DFT results

At the r2SCAN+rVV10 level, Ga+V co-substituted HfO2 with the tetragonal P42/nmc structure (cation-site fractions: 9.38% Ga, 9.38% V) (stress-free, one quasi-random Hf26Ga3V3O64 cell) (remark: this method missed its lab check; the tetragonal cell is distorted, and is tetragonal only on average) shows an energy relative to the polar orthorhombic Pca2_1 phase of -29.1 meV per formula unit.

According to rev-vdW-DF2, an ordered monolayer of the thiol C10H5F17S (R-SH → RS* + H*, R = 1H,1H,2H,2H-perfluorodecyl, H* on a surface anion) on bare AlN(10-10) (2.16 molecules per nm², 1 per cell) (remark: this kind of calculation missed its lab check; such tilts were far too large) has a cant angle of the chains from the surface normal of 57 degrees.

According to r2SCAN meta-GGA, the S–Zr complex (S_{O}–Zr_{Si}) in α-quartz SiO2 (net spin 0 μB at charge 0 and 1 μB at charge -1) (remark: from an extrapolated curve; such barriers missed their lab check, and real ones can be far lower) has a Marcus activation energy for electron capture by the defect in charge state 0 of 0.12 eV.

At the r2SCAN+rVV10 level, a (111)-oriented SrTiO3/BaZrO3 perovskite superlattice (2 and 2 cation planes in turn, stress-free, space group P1, pseudocubic axes a ≤ b ≤ c) (remark: not checked against measurements; functionals disagree on how polar it is; omits the quantum motion that keeps real SrTiO3 non-polar) shows a mean Ti polar displacement ⟨ua⟩ of 0.006 Å, a mean Ti polar displacement along the b axis of 0.005 Å and a mean Ti polar displacement ⟨uc⟩ of 0.007 Å.